According to DFT (r2SCAN), C on O's site next to interstitial Li in α-quartz SiO2 [P3221] (net spin 1 μB at charge +2 and 2 μB at charge +1, in a metastable form at charge +2) (remark: one charge is never the lowest (negative U); it has rearranged away from the named sites; the pair isn't bound at some charges; such energies were too low in their lab check) has a photon energy of vertical emission on electron capture at charge +2, if radiative of 5.63 eV and a vertical valence-band-to-defect transition energy, initial charge +2 of 0.98 eV.

According to hybrid DFT (HSE06), the vacancy–Ga complex (Vac(Si)–Ga(Si)) in 4H-carborundum (both defect sites at hexagonal (h) Si positions, net magnetization 2 μB in charge state -1 and 3 μB in charge state -2) (remark: the same atoms are lower as another defect; the spin is unsure; may be a broken-symmetry spin state; the pair isn't bound at some charges; such energies were too low in their lab check) has a photon energy of vertical emission on electron capture at charge -1, if radiative of 1.17 eV, a vertical photoionisation energy for electron release from charge state -2 of 1.63 eV, a vertical PL energy, valence band hole captured by the defect at q = -2 of 1.51 eV and a vertical valence-band-to-defect transition energy, initial charge -1 of 1.97 eV.

According to hybrid DFT (HSE06), a substitutional vanadium impurity at the Y site in cubic yttrium(III) oxide (Y site surrounded by 6 O atoms averaging 2.28 Å away, m_tot(q = +1) = 1 μB, m_tot(q = 0) = 2 μB) (remark: such energies were too low in their lab check) has a photon energy of vertical emission on electron capture at charge +1, if radiative of 1.85 eV and a vertical photoionisation energy for electron release from charge state 0 of 4.26 eV.

At the DD-r2SCAN level, a substitutional Cd impurity (Cd(C)) in C (carbon) [Fd-3m, no. 227] (total magnetic moment 2 μB for q = 0 and 1 μB for q = -1) (remark: such values missed their lab check) shows a photon energy of vertical emission on electron capture at charge 0, if radiative of 2.76 eV, a vertical photoionisation energy for electron release from charge state -1 of 3.01 eV, a vertical PL energy, valence band hole captured by the defect at q = -1 of 2.58 eV and a vertical valence-band-to-defect transition energy, initial charge 0 of 2.83 eV.

At the DD-r2SCAN level, Si on Hf's site next to W on Hf's site in monoclinic HfO2 [P21/c] (net spin 1 μB at charge +1 and 2 μB at charge 0, in a metastable form at charge 0) (remark: such values missed their lab check) shows a photon energy of vertical emission on electron capture at charge +1, if radiative of 1.22 eV and a vertical photoionisation energy for electron release from charge state 0 of 3.28 eV.

According to DFT (r2SCAN), a substitutional Rh impurity at the Hf site (Rh(Hf)) in HfZrO4 (hafnium zirconate) [Pc, no. 7] (total magnetic moment 0 μB for q = -1 and 1 μB for q = -2) (remark: such energies were too low in their lab check) has a photon energy of vertical emission on electron capture at charge -1, if radiative of 0.28 eV and a vertical photoionisation energy for electron release from charge state -2 of 2.87 eV.

At the DD-r2SCAN level, Ca on Ga's site next to a vacancy of Ga in β-Ga2O3 [C2/m] (on the Ga site with 4 O neighbours at a mean 1.84 Å and the Ga site with 6 O neighbours at a mean 2.00 Å, net spin 1 μB at charge -1 and 0 μB at charge -2) (remark: one charge is never the lowest (negative U); such values missed their lab check) shows a photon energy of vertical emission on electron capture at charge -1, if radiative of 0.55 eV and a vertical photoionisation energy for electron release from charge state -2 of 4.11 eV.

According to DD-r2SCAN, a substitutional Tc impurity at the Ti site (Tc(Ti)) in antiferrodistortive strontium titanium oxide (total magnetic moment 1 μB for q = +2 and 2 μB for q = +1) (remark: depends on the cell's size; may include a distortion of the host itself; such values missed their lab check) has a photon energy of vertical emission on electron capture at charge +2, if radiative of 1.28 eV, a vertical photoionisation energy for electron release from charge state +1 of 3.11 eV, a vertical PL energy, valence band hole captured by the defect at q = +1 of 0.64 eV and a vertical valence-band-to-defect transition energy, initial charge +2 of 2.48 eV.

At the hybrid DFT (HSE06) level, a substitutional Sb impurity at the N site (Sb(N)) in wurtzite aluminium nitride (total magnetic moment 0 μB for q = +6 and 1 μB for q = +5) (remark: one charge is never the lowest (negative U); an unsure charge correction; such energies were too low in their lab check) shows a photon energy of vertical emission on electron capture at charge +6, if radiative of 3.66 eV and a vertical valence-band-to-defect transition energy, initial charge +6 of 1.93 eV.

At the DFT (r2SCAN) level, a substitutional Ni impurity at the La site (Ni(La)) in hexagonal lanthanum(III) oxide [P-3m1, no. 164] (total magnetic moment 1 μB for q = -2 and 0 μB for q = -3) (remark: it has rearranged away from the named sites; the host also self-traps holes; such energies were too low in their lab check) shows a vertical PL energy, valence band hole captured by the defect at q = -3 of 2.20 eV.

According to hybrid DFT (HSE06), the vacancy–Ge complex (Vac(N)–Ge(Ga)) in wurtzite gallium(III) nitride (total magnetic moment 1 μB for q = +1 and 0 μB for q = 0) (remark: such energies were too low in their lab check) has a photon energy of vertical emission on electron capture at charge +1, if radiative of 0.15 eV, a vertical photoionisation energy for electron release from charge state 0 of 1.33 eV, a vertical PL energy, valence band hole captured by the defect at q = 0 of 1.88 eV and a vertical valence-band-to-defect transition energy, initial charge +1 of 3.07 eV.

At the hybrid DFT (HSE06) level, the Fe–Al complex (Fe(i)–Al(Si)) in diamond cubic elemental silicon (total magnetic moment 4 μB for q = +1 and 3 μB for q = 0) (remark: such energies were too low in their lab check) shows a photon energy of vertical emission on electron capture at charge +1, if radiative of 0.86 eV, a vertical photoionisation energy for electron release from charge state 0 of 1.06 eV, a vertical PL energy, valence band hole captured by the defect at q = 0 of 0.08 eV and a vertical valence-band-to-defect transition energy, initial charge +1 of 0.28 eV.

According to hybrid DFT (HSE06), Cu on Al's site in alpha-Al2O3 [R-3c] (net spin 1 μB at charge -1 and 0 μB at charge -2) (remark: such energies were too low in their lab check) has a photon energy of vertical emission on electron capture at charge -1, if radiative of 1.48 eV, a vertical photoionisation energy for electron release from charge state -2 of 4.61 eV, a vertical PL energy, valence band hole captured by the defect at q = -2 of 3.50 eV and a vertical valence-band-to-defect transition energy, initial charge -1 of 6.63 eV.

According to DD-r2SCAN, a substitutional Cr impurity at the Mg site (Cr(Mg)) in B1 magnesia (total magnetic moment 3 μB for q = +1 and 4 μB for q = 0) (remark: such values missed their lab check) has a photon energy of vertical emission on electron capture at charge +1, if radiative of 1.35 eV, a vertical photoionisation energy for electron release from charge state 0 of 4.93 eV, a vertical PL energy, valence band hole captured by the defect at q = 0 of 3.70 eV and a vertical valence-band-to-defect transition energy, initial charge +1 of 7.28 eV.

At the hybrid DFT (HSE06) level, the vacancy–Ag complex (Vac(Zn)–Ag(Zn)) in wurtzite zinc(II) oxide (total magnetic moment 0 μB for q = -1 and 1 μB for q = -2) (remark: such energies were too low in their lab check) shows a photon energy of vertical emission on electron capture at charge -1, if radiative of 0.66 eV, a vertical photoionisation energy for electron release from charge state -2 of 1.93 eV, a vertical PL energy, valence band hole captured by the defect at q = -2 of 0.61 eV and a vertical valence-band-to-defect transition energy, initial charge -1 of 1.88 eV.

According to DFT (r2SCAN), a substitutional Bi impurity at the Hf site (Bi(Hf)) in HfSiO4 (hafnium orthosilicate) [I41/amd, no. 141] (total magnetic moment 1 μB for q = 0 and 0 μB for q = -1) (remark: such energies were too low in their lab check) has a photon energy of vertical emission on electron capture at charge 0, if radiative of 3.71 eV, a vertical photoionisation energy for electron release from charge state -1 of 5.38 eV, a vertical PL energy, valence band hole captured by the defect at q = -1 of 0.62 eV and a vertical valence-band-to-defect transition energy, initial charge 0 of 2.29 eV.